First-principles data

tungsten nickel silicide (WNiSi) in No. 62, (001) face, slab thickness = 3.5 Å
functional: r2SCAN meta-GGA
surface energy γ: 2.51 J m-2

Au2Al intermetallic in No. 141, (001) face, slab thickness = 17.1 Å
functional: PET-OMAD-S (machine-learned potential)
surface energy γ: 0.71 J m-2

beryllium zinc telluride (BeZnTe2) in No. 122, (110) face, slab thickness = 6.2 Å
functional: r2SCAN meta-GGA
surface energy γ: 0.39 J m-2

cadmium tin selenide (CdSn4Se5) in No. 139, (110) face, slab thickness = 11.8 Å
functional: SCAN+rVV10
remark: doubtful: it includes the strain energy of another functional's geometry
surface energy γ: 0.22 J m-2

chromium monosilicide (CrSi) in No. 129, (101) face, slab thickness = 10.3 Å
functional: HISS
remark: doubtful: it includes the strain energy of another functional's geometry
surface energy γ: 3.22 J m-2

zirconium diphosphate (ZrP2O7) in No. 58, (001) face, slab thickness = 8.2 Å
functional: DFT (PBEsol)
surface energy γ: 1.25 J m-2

Zn3Cd2S2Te3(11-20) in No. 160, slab thickness = 8.4 Å
functional: vdW-DF-cx
remark: doubtful: it includes the strain energy of another functional's geometry
surface energy γ: 0.37 J m-2

Ca3Ag2 in P4/mbm, (100) surface, 16.0 Å film
functional: PET-OMAD-S (machine-learned potential)
surface energy γ: 0.65 J m-2

cobalt aluminum boride (Co3Al2B2) in No. 65, (100) face, slab thickness = 7.3 Å
functional: vdW-DF-C09
remark: doubtful: it includes the strain energy of another functional's geometry
surface energy γ: 3.24 J m-2

YMoN3 in Ama2, (100) surface, 11.2 Å film
functional: DFT (PBEsol)
surface energy γ: 1.34 J m-2

Sr2Ag2PBi(11-20) in No. 156, slab thickness = 6.9 Å
functional: N12
remark: doubtful: it includes the strain energy of another functional's geometry
surface energy γ: 0.45 J m-2

Zr2ZnN in Cmcm, (001) surface, 8.8 Å film
functional: r2SCAN+SOC
remark: doubtful: it includes the strain energy of another functional's geometry
surface energy γ: 1.71 J m-2

thallium(I) fluoride (TlF) in No. 59, (010) face, slab thickness = 13.3 Å
functional: HSE06 hybrid DFT
surface energy γ: 0.12 J m-2

strontium lanthanum copper telluride (SrLaCuTe3) in No. 11, (010) face, slab thickness = 8.7 Å
functional: WC
remark: doubtful: it includes the strain energy of another functional's geometry
surface energy γ: 0.60 J m-2

nickel platinum fluoride (Ni2PtF8) in No. 12, (100) face, slab thickness = 9.2 Å
functional: DFT (PBEsol)
remark: not the ground state
surface energy γ: 0.51 J m-2

Pd2La2SiAs(11-20) in No. 187, slab thickness = 8.6 Å
functional: r2SCAN+SOC
remark: doubtful: it includes the strain energy of another functional's geometry
surface energy γ: 1.30 J m-2

SrLa2 intermetallic in No. 164, (10-11) face, slab thickness = 12.4 Å
functional: HSE06 hybrid DFT
remark: doubtful: it includes the strain energy of another functional's geometry
surface energy γ: 0.60 J m-2

manganese(II) carbonate (MnCO3) in No. 13, (001) face, slab thickness = 11.6 Å
functional: HSE06 hybrid DFT
remark: not the ground state
surface energy γ: 0.41 J m-2

barium metatantalate (BaTa2O6) in No. 12, (010) face, slab thickness = 7.8 Å
functional: r2SCAN+D3(BJ)-ATM
surface energy γ: 0.92 J m-2

B31 nickel monosilicide(001), slab thickness = 13.8 Å
functional: DFT-LDA
remark: doubtful: it includes the strain energy of another functional's geometry
surface energy γ: 2.29 J m-2

CoPdNi intermetallic in No. 12, (100) face, slab thickness = 15.9 Å
functional: DFT (PBEsol)
surface energy γ: 2.08 J m-2

CoIn2 intermetallic in No. 70, (100) face, slab thickness = 5.2 Å
functional: DFT (PBEsol)
surface energy γ: 1.04 J m-2

strontium scandium antimonide (SrScSb) in No. 129, (100) face, slab thickness = 9.0 Å
functional: r2SCAN+SOC
remark: doubtful: it includes the strain energy of another functional's geometry
surface energy γ: 0.81 J m-2

MgSc2Ir in P4/mmm, (110) surface, 4.4 Å film
functional: r2SCAN+SOC
surface energy γ: 1.16 J m-2

MgCd3Te4 in Cm, (010) surface, 6.9 Å film
functional: DFT (PBEsol)
surface energy γ: 0.28 J m-2

Ba2CuZn intermetallic in No. 38, (110) face, slab thickness = 9.8 Å
functional: DFT-LDA
remark: doubtful: it includes the strain energy of another functional's geometry
surface energy γ: 0.81 J m-2

TiV2C2 in R-3m, (11-20) surface, 5.9 Å film
functional: r2SCAN meta-GGA
surface energy γ: 3.44 J m-2

yttrium scandium indium nitride (YScInN3) in No. 129, (100) face, slab thickness = 5.0 Å
functional: DFT (PBEsol)
surface energy γ: 2.38 J m-2

Ta3Cr intermetallic in No. 123, (110) face, slab thickness = 8.9 Å
functional: DFT (PBEsol)
surface energy γ: 2.70 J m-2

vanadium molybdenum silicide (V3Mo3Si2) in No. 155, (10-10) face, slab thickness = 9.7 Å
functional: HSE12s
remark: doubtful: it includes the strain energy of another functional's geometry
surface energy γ: 3.13 J m-2

FeCo2Ni2 intermetallic in No. 160, (11-20) face, slab thickness = 3.7 Å
functional: DFT-LDA
remark: doubtful: it includes the strain energy of another functional's geometry
surface energy γ: 3.26 J m-2

La8AgSn2 intermetallic in No. 12, (010) face, slab thickness = 8.0 Å
functional: r2SCAN+rVV10
surface energy γ: 0.90 J m-2